Computed values

NiPt2In6 [I4/mmm]; r2SCAN meta-GGA; average interband ε2 from 800 to 2500 nm: 21.3; mean absorption cross section per unit volume of a small sphere in water at wavelengths from 700 to 1350 nm: 3.2 μm² per μm³; mean absorption cross section per unit volume of a small sphere in water at wavelengths from 400 to 700 nm: 20.7 μm² per μm³
ZnInF3 [P63/mmc]; HSE06, on the structure from r2SCAN; HSE06 electronic dielectric constant: 3.42
MgMo2N3 [P63/mmc]; r2SCAN meta-GGA; ω_log: 37.3 meV; intrinsic London penetration depth calculated with r²SCAN: 70 nm; ξ0 (clean limit, r2SCAN): 56 nm; relative width of the superconducting gap distribution on the Fermi surface (r2SCAN functional): 22 %; λ⟨ω²⟩ (r2SCAN): 1167 meV²
Al4Rh2O9 [C2/m]; HSE06 hybrid DFT; E_form: -2.40 eV atom⁻¹